{"formula": "Sn₂Zn₂NaK₃", "sg": "Pm", "case": "neutral vacant K site (VK) (site 3 of 3), 32-atom cell, chemical potentials of the pure elements", "xc": "DFT-r2SCAN", "defect formation energy [eV]": 1.2}
{"formula": "α-MoB₂", "case": "substitutional Y on the Mo site (YMo), site fraction 1/8", "xc": "optPBE-vdW", "substitution energy [eV]": -1.5}